Crystal & Case & Functional & Remark & ΔE_pass relative to Cl₂ molecules, EF at mid-gap of a-InGaZnO₄ (negative = exothermic) [eV] & Reaction energy of passivation by HCl with release of 1/2 H₂, Fermi level at midgap of amorphous InGaZnO₄ (negative = exothermic) [eV] \\
\hline
O vacancy with added Cl near the amorphous HfO₂/amorphous InGaZnO₄ interface & depth in a-HfO₂ = 5.7 Å, relative to interface 1 & HISS & one site in one model; a lower structure may be missing; the passivant doesn't stay bonded at the defect; includes a wider rearrangement of the stack; its depth differs with its charge; not checked against measurements & -0.27 & 0.75 \\